Simulation summary

GaAlN2 (Pmc21), -3% uniaxial strain along [010] | DFT-PBEsol | longest Ga bond length in the first coordination shell: 1.956 Å | mean lateral strain ε<sub>lat</sub>: 0.770 %
YScGaN<sub>3</sub> (Cm), -3% biaxial strain in the (001) plane | DFT-PBEsol | longest Ga bond length in the first coordination shell: 2.311 Å | out-of-plane strain normal to (001): 1.796 %
Sc3InGa2N6 (Cm), +0.75% biaxial strain in the (001) plane | DFT-PBEsol | longest Ga bond length in the first coordination shell: 2.208 Å | out-of-plane strain normal to (001): -0.748 %
In4GaSb5 (Imm2) | DFT-PBEsol | longest Ga bond length in the first coordination shell: 2.704 Å
δ-Ni<sub>5</sub>Ga<sub>3</sub>, +3% uniaxial strain along [100] | DFT-PBE | longest Ga bond length in the first coordination shell: 2.800 Å | mean lateral strain ε<sub>lat</sub>: -1.165 %
ScGaAlN<sub>3</sub> (Imm2), +2% biaxial strain in the (001) plane | DFT-PBE | longest Ga bond length in the first coordination shell: 2.240 Å | out-of-plane strain normal to (001): -0.775 %
In<sub>5</sub>GaAs<sub>6</sub> (Pm), +0.75% biaxial strain in the (010) plane | DFT-PBE | longest Ga bond length in the first coordination shell: 2.576 Å | out-of-plane strain normal to (010): -0.523 %
Ga<sub>3</sub>P<sub>2</sub>As (Cc), -1% biaxial strain in the (001) plane | DFT-PBEsol | longest Ga bond length in the first coordination shell: 2.428 Å | out-of-plane strain normal to (001): 0.464 %
ScGaO3 (C2/m), -1.2% biaxial strain in the (010) plane | DFT-PBE | longest Ga bond length in the first coordination shell: 1.885 Å | out-of-plane strain normal to (010): 0.741 %
Ga<sub>2</sub>Al<sub>2</sub>As<sub>3</sub>Bi (Pm), +3% biaxial strain in the (001) plane | DFT-PBE | longest Ga bond length in the first coordination shell: 2.737 Å | out-of-plane strain normal to (001): -1.381 %
ordered AgGaSe<sub>0.5</sub>S<sub>1.5</sub> (P1), +1.2% biaxial strain in the (001) plane | DFT-PBEsol | longest Ga bond length in the first coordination shell: 2.593 Å | out-of-plane strain normal to (001): -0.915 %
ordered Ga<sub>0.125</sub>Al<sub>0.875</sub>P (Pm), -1% uniaxial strain along [010] | DFT-r2SCAN | longest Ga bond length in the first coordination shell: 2.374 Å | mean lateral strain ε<sub>lat</sub>: 0.239 %
ordered In<sub>0.5</sub>Ga<sub>0.5</sub>AlO<sub>3</sub> (Cm), +1.5% biaxial strain in the (010) plane | DFT-PBEsol | longest Ga bond length in the first coordination shell: 1.885 Å | out-of-plane strain normal to (010): -0.840 %
beta-Ga<sub>2</sub>O<sub>3</sub>, +3% biaxial strain in the (100) plane | DFT-PBEsol | longest Ga bond length in the first coordination shell: 2.136 Å | out-of-plane strain normal to (100): -3.598 %
Ru3Ga4 (C2/m), -1% biaxial strain in the (100) plane | DFT-PBEsol | longest Ga bond length in the first coordination shell: 2.928 Å | out-of-plane strain normal to (100): 1.438 %
Ga<sub>3</sub>AsSb<sub>2</sub> (Imm2), -2.4% uniaxial strain along [100] | DFT-PBE | longest Ga bond length in the first coordination shell: 2.686 Å | mean lateral strain ε<sub>lat</sub>: 0.519 %
ordered In<sub>0.25</sub>Ga<sub>0.5</sub>Al<sub>0.25</sub>Sb (Pmm2), -1.6% biaxial strain in the (001) plane | DFT-r2SCAN | longest Ga bond length in the first coordination shell: 2.660 Å | out-of-plane strain normal to (001): 1.471 %
PtRu<sub>2</sub>GaAl<sub>2</sub> (Cmmm) | DFT-PBE | longest Ga bond length in the first coordination shell: 2.629 Å
Ga<sub>6</sub>AsSb<sub>5</sub> (Cm), +0.5% biaxial strain in the (001) plane | DFT-r2SCAN | longest Ga bond length in the first coordination shell: 2.682 Å | out-of-plane strain normal to (001): -0.246 %
ordered In<sub>0.5</sub>Ga<sub>0.5</sub>Se (I222) | DFT-r2SCAN | longest Ga bond length in the first coordination shell: 3.477 Å
InGaO<sub>3</sub> (Cm), +2% uniaxial strain along [001] | DFT-PBEsol | longest Ga bond length in the first coordination shell: 2.095 Å | mean lateral strain ε<sub>lat</sub>: -0.880 %
ordered In<sub>0.75</sub>Ga<sub>0.25</sub>Te<sub>0.375</sub>Se<sub>0.625</sub> (Pm), -1% biaxial strain in the (001) plane | r2SCAN+D3(BJ) | longest Ga bond length in the first coordination shell: 2.649 Å | out-of-plane strain normal to (001): 0.702 %
Y<sub>2</sub>ScGaAlN<sub>5</sub> (Cm), +0.75% uniaxial strain along [100] | DFT-PBEsol | longest Ga bond length in the first coordination shell: 2.213 Å | mean lateral strain ε<sub>lat</sub>: -0.180 %
ordered In<sub>0.5</sub>Ga<sub>0.25</sub>Al<sub>0.25</sub>As (Pm), -1% biaxial strain in the (001) plane | DFT-PBE | longest Ga bond length in the first coordination shell: 2.557 Å | out-of-plane strain normal to (001): 0.695 %
Ga4Al2P3As3 (Cm), +3% uniaxial strain along [010] | DFT-PBE | longest Ga bond length in the first coordination shell: 2.493 Å | mean lateral strain ε<sub>lat</sub>: -0.665 %
ordered GaP<sub>0.125</sub>As<sub>0.75</sub>Sb<sub>0.125</sub> (Pmm2), -1% biaxial strain in the (001) plane | DFT-PBEsol | longest Ga bond length in the first coordination shell: 2.580 Å | out-of-plane strain normal to (001): 0.900 %
AlScGa₄In₂Se₁₂ (#1), -1.5% biaxial strain in the (010) plane | DFT-PBEsol | longest Ga bond length in the first coordination shell: 2.978 Å | out-of-plane strain normal to (010): 2.392 %
monoclinic GaAlO3 (C2/m), -0.75% biaxial strain in the (001) plane | DFT-PBEsol | longest Ga bond length in the first coordination shell: 2.059 Å
ordered In<sub>0.5</sub>Ga<sub>0.5</sub>Te (I222), at 2 GPa | DFT-r2SCAN | longest Ga bond length in the first coordination shell: 3.546 Å | volume change: -6.873 %
Sc8InGaAl2N12 (P-1) | DFT-PBE | longest Ga bond length in the first coordination shell: 2.205 Å
In<sub>2</sub>GaSb<sub>2</sub>Bi (Imm2), -4.5% uniaxial strain along [001] | DFT-PBEsol | longest Ga bond length in the first coordination shell: 2.745 Å | mean lateral strain ε<sub>lat</sub>: 1.698 %
Ti3Ni3Ga2B (Amm2), +1% biaxial strain in the (001) plane | DFT-PBEsol | longest Ga bond length in the first coordination shell: 3.013 Å | out-of-plane strain normal to (001): -0.920 %